Simulation summary

- anti-rutile dititanium nitride, biaxial ε∥ = +2.4%, (110) plane: SevenNet-l3i5 (machine-learned potential) energy relative to the unstrained cell 17.05 meV/atom, mean in-plane stress, positive in tension 8.715 GPa
- Al3N2As in Cmc21, +2.25% biaxial strain in the (001) plane: PET-OMAD-S (machine-learned potential) energy relative to the unstrained cell 12.35 meV/atom, mean in-plane stress, positive in tension 6.322 GPa
- GeSi5 in P2/c, +3% biaxial strain in the (001) plane: PBEsol energy relative to the unstrained cell 17.54 meV/atom, mean in-plane stress, positive in tension 4.346 GPa
- iron cobalt silicide Fe6CoSi in #123, biaxial ε∥ = +1.5%, (110) plane: PBEsol (remark: doubtful) energy relative to the unstrained cell 3.344 meV/atom
- VTe2 (vanadium ditelluride) in #186, biaxial ε∥ = +1.5%, (0001) plane: BEEF-vdW (remark: doubtful) energy relative to the unstrained cell 2.812 meV/atom, mean in-plane stress, positive in tension 0.924 GPa
- Sn8S4SeTe3 in #12, +2% strain applied along the [001] axis: PBEsol energy relative to the unstrained cell 1.766 meV/atom, uniaxial stress, positive in tension 1.087 GPa
- Ni3Ti-type TiPt3, biaxial ε∥ = +1.5%, (10-10) plane: MEAM (force field) energy relative to the unstrained cell 7.449 meV/atom, mean in-plane stress, positive in tension 5.058 GPa
- B1 yttrium nitride, biaxial ε∥ = -0.5%, (111) plane: WC energy relative to the unstrained cell 0.908 meV/atom, mean in-plane stress, positive in tension -1.955 GPa
- barium strontium palladium telluride Ba3SrPd4Te4 in #5, +1.5% biaxial (010) strain at constant perpendicular cell length: MACE-MPA-0 (machine-learned potential) energy relative to the unstrained cell 4.000 meV/atom, mean in-plane stress, positive in tension 1.369 GPa
- Sc-Pd-Pb compound Sc2Pd2Pb in #127, biaxial ε∥ = -1.5%, (110) plane: PET-OMAD-S (machine-learned potential) energy relative to the unstrained cell 3.706 meV/atom, mean in-plane stress, positive in tension -2.114 GPa
- Ca3YNP2 in Immm, +1.5% uniaxial strain along [001], other dimensions held: PET-OMat-S+D3(BJ) (machine-learned potential) energy relative to the unstrained cell 2.127 meV/atom, uniaxial stress, positive in tension 2.080 GPa
- Anh-B (Mg14Si5O24), +2% biaxial (001) strain at constant perpendicular cell length: PBEsol energy relative to the unstrained cell 8.669 meV/atom, mean in-plane stress, positive in tension 6.760 GPa
- D022 TaPd3 in #139, biaxial ε∥ = +0.5%, (110) plane: SevenNet-l3i5 (machine-learned potential) energy relative to the unstrained cell 0.665 meV/atom, mean in-plane stress, positive in tension 1.368 GPa
- Pb4SnS3Se2 in #139, +2% strain applied along the [110] axis: N12 energy relative to the unstrained cell 3.574 meV/atom, uniaxial stress, positive in tension 2.179 GPa
- PtLi7 in Fm-3m, +3% biaxial strain in the (001) plane, other dimensions held: PBEsol energy relative to the unstrained cell 3.807 meV/atom, mean in-plane stress, positive in tension 1.636 GPa
- sodium barium arsenide Na4BaAs2 in #166, +3% biaxial (10-10) strain at constant perpendicular cell length: SevenNet-0 (machine-learned potential) energy relative to the unstrained cell 7.620 meV/atom, mean in-plane stress, positive in tension 1.344 GPa
- Ni4Cu3 in I4/mmm, +0.75% biaxial strain in the (001) plane: MACE-MPA-0 (machine-learned potential) energy relative to the unstrained cell 0.740 meV/atom, mean in-plane stress, positive in tension 1.351 GPa
- CaZnO2 in Pmmn, -1.2% biaxial strain in the (001) plane: rigid-ion Morse (force field) energy relative to the unstrained cell 2.765 meV/atom, mean in-plane stress, positive in tension -3.319 GPa
- SiSe2 in P-3m1, +2.25% biaxial strain in the (0001) plane, other dimensions held: r2SCAN+D3(BJ) energy relative to the unstrained cell 13.41 meV/atom, mean in-plane stress, positive in tension 4.210 GPa
- CaRhO6Br in #149, biaxial ε∥ = +1.2%, (0001) plane: CHGNet 0.3.0 (machine-learned potential) energy relative to the unstrained cell 3.029 meV/atom, mean in-plane stress, positive in tension 3.040 GPa
- Hf-Ta compound HfTa in #221, biaxial ε∥ = -1.5%, (001) plane: PBEsol (remark: doubtful) energy relative to the unstrained cell 0.305 meV/atom
- uranium cobalt phosphide UCoP2 in #129, +3% strain applied along the [001] axis: LDA (remark: doubtful) energy relative to the unstrained cell 3.212 meV/atom, uniaxial stress, positive in tension 1.748 GPa
- Cu3Au-type CrPt3, +3% biaxial (110) strain at constant perpendicular cell length: PBEsol (remark: doubtful) energy relative to the unstrained cell 44.04 meV/atom
- hexagonal La2O2S in P-3m1, -3% uniaxial strain along [1-100]: LDA energy relative to the unstrained cell 7.189 meV/atom, uniaxial stress, positive in tension -3.940 GPa